Calculated properties

According to LAK on r²SCAN geometries, an O atom (bonded to 2 Ga and 1 Zn; 2.81 Å from the defect) at an O vacancy holding one H (charge +1; as H on metal; the missing O was bonded to 1 In and 3 Ga; nearest metals Ga at 2.0 Å, Ga at 2.3 Å, Ga at 2.4 Å, In at 2.5 Å and Ga at 3.7 Å) in InGaZnO4 in the amorphous phase (remark: such values missed their lab check; a learned potential made the glass) has a C_Q(¹⁷O) of 5.01 MHz.
According to LAK on r²SCAN geometries, an O atom (bonded to 2 In, 1 Ga and 1 Zn; 3.01 Å from the defect) at interstitial H (charge +1; as a hydroxyl; nearest metals In at 2.5 Å, Ga at 2.7 Å, In at 2.7 Å, In at 2.8 Å and In at 3.1 Å) in amorphous oxide with a metal composition of In:Ga:Zn = 2:1:1 (remark: such values missed their lab check; a learned potential made the glass) has a C_Q(¹⁷O) of -3.58 MHz.
At the r²SCAN level, an O atom (bonded to 3 In and 1 Zn; 3.76 Å from the defect) at interstitial H (charge +1; as a hydroxyl; nearest metals Zn at 2.5 Å, In at 2.7 Å, Zn at 2.7 Å, In at 2.8 Å and Zn at 2.8 Å) in amorphous oxide with a metal composition of In:Ga:Zn = 3:1:1 (remark: such values missed their lab check; a learned potential made the glass; the sign means little, as η is near 1) shows a C_Q(¹⁷O) of -2.55 MHz and an EFG asymmetry parameter η of 0.96.